DFT results

| formula | system | method | remark | segregation energy from a substitutional site in bulk IrAl (negative if bound) [eV] |
|---|---|---|---|---|
| Al-site Ru at the [1-10] symmetric tilt Σ3 (112) grain boundary in CsCl-type IrAl | on an Al site at a distance of 1.3 Å from the grain boundary plane, 1 solute atom per 0.88 nm² of boundary | DFT (r2SCAN) | not checked against measurements | -1.27 |